Calculated properties

Calculations on La5Co2Zn in I4/mcm with r2SCAN yield a largest local spin moment inside an integration sphere of 1.19 μB and an energy change from the most favourable altermagnetic order to the most favourable competing order of -26 meV per magnetic atom.
Calculations on BaIrSnGe in P4/nmm with r2SCAN yield a bare plasma frequency ω_pl of 4.85 eV, a square root of the mean-square Fermi velocity of 8.08 ×10⁵ m/s, a bulk resistivity × electron mean free path of 20.5 ×10⁻¹⁶ Ω m², a min. plasma freq. of 1.42 eV, a maximum plasma frequency of 5.85 eV and a resistivity–mean free path product along the best axis of 14.7 ×10⁻¹⁶ Ω m².
Calculations on Sr2AuGe in P4/mmm with r2SCAN yield a bare plasma frequency ω_pl of 4.00 eV, a square root of the mean-square Fermi velocity of 5.90 ×10⁵ m/s, a bulk resistivity × electron mean free path of 20.4 ×10⁻¹⁶ Ω m², a min. plasma freq. of 3.06 eV, a maximum plasma frequency of 5.40 eV and a resistivity–mean free path product along the best axis of 13.4 ×10⁻¹⁶ Ω m².
With r2SCAN, we obtain for BaLaPd2Zn2 in P-3m1 a maximum ρλ over the transport axes of 27.3 ×10⁻¹⁶ Ω m².
With HSE06, we obtain for PtAu2 in I4/mmm a calculated band gap of 0.00 eV.
Calculations on MgAu2Zn2 in I4/mmm with r2SCAN yield an absorptive part of the interband relative permittivity at 3 eV of 6.8 and an absorptive part of the interband relative permittivity at 5 eV of 4.8.
With r2SCAN, we obtain for Ca2IrN2 in I4/mmm a bulk modulus B_0 of 92 GPa.
Calculations on LiNbO3-type ZnGeO3 in R3c with HSE06 yield a calculated band gap of 3.68 eV.
With r2SCAN, we obtain for Pr2H2SeS in P-3m1 an energy spacing of the two uppermost valence bands of 0.21 eV.
Calculations on Rb4NpO5 in I4 with r2SCAN yield a calculated minimum direct energy gap of 1.79 eV and a calculated band gap in the presence of spin-orbit coupling of 1.48 eV.
With r2SCAN, we obtain for ZrPd8 in I4/mmm a reflectance dip wavelength of 460 nm and a R at the reflectance dip of 53 %.
With HSE06, we obtain for Li2CaBr4 in C2/m a calculated band gap of 5.92 eV.
With r2SCAN, we obtain for RhCuZnIn in F-43m a bare plasma frequency ω_pl of 7.56 eV, a square root of the mean-square Fermi velocity of 9.13 ×10⁵ m/s and a bulk resistivity × electron mean free path of 8.08 ×10⁻¹⁶ Ω m².
With r2SCAN, we obtain for LaIrPH in P4/nmm an enthalpy of formation of -1.05 eV/atom.
With r2SCAN+rVV10, we obtain for (C4H4N2)(C6H2O4Cl2) in P-1 an unsigned quadrupole coupling constant (QCC) of Cl of 71.4 MHz and a highest nuclear quadrupole resonance frequency of chlorine of 35.8 MHz.
With r2SCAN, we obtain for Y3Ru2Rh in Cmmm a calculated band gap of 0.00 eV.